When the reaction O-HfCl3* + AcOH → O-HfCl2(OAc)* + HCl (co-reactant's ligand exchange; following O-H* + HfCl4 → O-HfCl3* + HCl; the grafted Hf is bonded to one O and one OH of the surface) on α-cristobalite SiO2(101) with 4.9 single silanols per nm² (1.63 nm² cell) is calculated with r2SCAN+rVV10, the length of the new Hf-O bond in the product is 2.25 Å. We ran r2SCAN+rVV10 on the reaction O-H* + O-Hf(OtBu)3* → (O)2Hf(OtBu)2* + tBuOH (later ligand exchange; following O-H* + Hf(OtBu)4 → O-Hf(OtBu)3* + tBuOH; the grafted Hf is bonded to two O of the surface) on hydroxylated monoclinic-phase HfO2 (-111), OH site density 2.3 per nm² terminal plus 2.3 per nm² bridging (1.31 nm² supercell) (remark: may be largely strain; other bonds change too) and found that its length of the new Hf-O bond in the product is 1.95 Å.